Simulation summary

According to r2SCAN+rVV10, AuBrCs4I2 [P2/m] has an electron density of states mass of 1.7 m_e, an effective density of conduction states at 300 K of 5.4e+19 per cm³, a distance to the next conduction band of 0.30 eV, a hole mass of 4.0 m_e, a hole density of states mass of 4.3 m_e and an effective density of valence states at 300 K of 2.2e+20 per cm³. At the DFT (r2SCAN) level, Mg2S3Sr [P-3m1] shows an electron density of states mass of 1.2 m_e, an effective density of conduction states at 300 K of 3.3e+19 per cm³, a distance to the next conduction band of 0.93 eV, a hole mass of 0.69 m_e, a hole density of states mass of 0.80 m_e and an effective density of valence states at 300 K of 1.8e+19 per cm³. According to DFT (r2SCAN), Cd2GaO6Sb [R3] has an electron density of states mass of 0.21 m_e, an effective density of conduction states at 300 K of 2.3e+18 per cm³, a distance to the next conduction band of 3.27 eV, a hole mass of 2.2 m_e, a hole density of states mass of 3.5 m_e and an effective density of valence states at 300 K of 1.7e+20 per cm³. At the r2SCAN+rVV10 level, Cl6CuKPb [C2] shows an electron density of states mass of 5.7 m_e, an effective density of conduction states at 300 K of 3.4e+20 per cm³, a distance to the next conduction band of its spin of 0.33 eV, a hole mass of 16 m_e, a hole density of states mass of 12 m_e and an effective density of valence states at 300 K of 1.1e+21 per cm³.